Computed values

Compound & Symmetry & Case & Method & Ionization energy [eV] \\
\hline
ordered Sc$_{0.8}$Al$_{0.2}$N (110) surface & No. 139 & 8.9 Å thick film & PBE & 3.57 \\
Si$_2$CN$_4$ (100) surface & No. 41 & 11.1 Å thick film & PBE & 6.57 \\
CsRbAu$_2$Se$_2$ & - & thin film exposing the (010) face, film thickness ~11 Å, plane indexed on the ordered lattice, K replacing the outermost Rb atoms & HSE06@PBE & 4.73 \\
ordered In$_{0.5}$Ga$_{0.5}$Sb (11$\bar{2}$0) surface & No. 156 & 6.7 Å thick film & PBEsol & 4.94 \\
ordered HfTe0.5Se0.5S & - & 2D form & PBE & 5.40 \\
ordered Mg$_{0.25}$Zn$_{0.75}$O (010) surface & No. 8 & 8.1 Å thick film & r2SCAN & 5.96 \\
GeSi$_2$ (100) surface & No. 12 & hydrogen-terminated film, 11.8 Å thick & PBE & 4.59 \\
GaSb & - & thin film exposing the (110) face, ≈11-Å-thick layer & SCAN & 4.65 \\